Simulation summary

Fe$_{4}$NiGa$_{2}$ (space group R-3m) was studied in PBEsol+SOC, where its net magnetic moment μ equals 1.19 μB/atom.

Within r²SCAN+D3(BJ), ZrSnPt$_{3}$Se$_{10}$ (space group P3m1) (ε$_{biax}$ = +0.8% in the (0001) plane) is found to have a V/N of 22.9 Å³/atom.

cubic perovskite barium bismuthate was studied in HSE12, where its calculated electronic band gap equals 0.00 eV.

Within DFT-r2SCAN, YScTi$_{4}$Co$_{2}$ (space group Pm) (at p = 2.5 GPa) is found to have a longest center-to-vertex distance in the Ti coordination polyhedron of 2.408 Å and a change in cell volume of -2.567 %.

Hg$_{3}$SSe$_{2}$ (space group P3m1) (uniaxial [0001] strain of -1%) was studied in DFT-PBEsol, where its energy relative to the unstrained structure equals 0.546 meV atom⁻¹ and its uniaxial normal stress (compression negative) equals -0.607 GPa.

Hf$_{3}$Ti$_{3}$CoSeS (space group P-6) was studied in r²SCAN+rVV10, where its DOS near E$_{F}$ (about ±0.2 eV) equals 0.540 states/eV per atom.

Within DFT-r2SCAN, Ag$_{2}$ZnSc$_{2}$S$_{5}$ (space group Cm) (remark: doubtful) is found to have a CBM effective mass of 2.59 m₀.

Within WC, Fe$_{2}$Co (space group P-3m1) ((0001) biaxial strain, ε$_{∥}$ = +2.4%, ε$_{⊥}$ = 0) is found to have a DOS near E$_{F}$ (about ±0.2 eV) of 0.651 states/eV per atom, a mean Fermi speed of 4.133 10⁵ m/s, a spin polarization around the Fermi energy of -42.70 %, a largest local magnetic moment (spin contribution) of 2.555 μB, a magnetocrystalline anisotropy K per atom (K > 0 for an easy axis) of 0.048 meV atom⁻¹ and a uniaxial magnetocrystalline anisotropy constant K$_{u}$ (positive for easy axis) of 0.668 MJ/m³.

K2SiAsP (space group Ima2) was studied in DFT-r2SCAN, where its calculated electronic band gap equals 1.42 eV.

Zr3Se2Te4 (space group P-3m1) (-1.5% biaxial strain in the (0001) plane) was studied in r²SCAN+rVV10, where its DOS near E$_{F}$ (about ±0.2 eV) equals 0.257 states/eV per atom, its energy relative to the unstrained structure equals 4.134 meV atom⁻¹ and its average of the two in-plane principal stresses (tension taken as positive) equals -1.426 GPa.

Within BEEF-vdW, Sc$_{2}$NiSi$_{4}$ (space group Ibam) is found to have a calculated electronic band gap of 0.00 eV.

Within vdW-DF2, Sr3CaO (space group Pm-3m) is found to have a bulk modulus K of 28 GPa.